Calculated properties

Compound & Space group & Method & Calculated electronic band gap [eV] & measured \\
\hline
trigonal Al2ScSi2 & P-3m1, trigonal & PBEsol & 0.00 & - \\
tetragonal IrBaN & P4/mmm, tetragonal & r2SCAN+D3 & 0.00 & - \\
monoclinic BaSbS2F & Pc, monoclinic & HSE06 & 2.24 & - \\
trigonal WSn2O6 & P3, trigonal & r2SCAN+rVV10 & 1.23 & - \\
BaPtSn & P-6m2 & PBEsol & 0.00 & - \\
Tl2HgGeS4 & I-42m & r2SCAN+rVV10 & 1.26 & - \\
MgAlSbTe & R3m & r2SCAN+rVV10 & 1.90 & - \\
BaIn2Pb2 & I4/mmm & PBEsol & 0.00 & - \\
hexagonal SnHgCa & P6_3mc, hexagonal & HSE06 & 0.00 & - \\
cubic SnLi & Pm-3m, cubic & r2SCAN+rVV10 & 0.00 & SnLi (phase not stated): band gap = 0 eV (metallic, no gap) \\
orthorhombic Tl2SeO4 & Pnma, orthorhombic & r2SCAN+rVV10 & 3.68 & - \\
LiZn2GaO4 & Pmn21 & HSE06 & 3.71 & - \\
monoclinic LaPbO2Cl & P2_1/m, monoclinic & r2SCAN & 3.56 & - \\
LiMgCdIn & I-4m2 & r2SCAN & 0.00 & - \\
monoclinic CuTe2I & P2_1/c, monoclinic & HSE06 & 1.50 & optical gap = 1.2 eV (single crystal, 298 K, spectral reflectance) \\
K2Na3(CN2)2(N3) & P1 & r2SCAN & 3.50 & - \\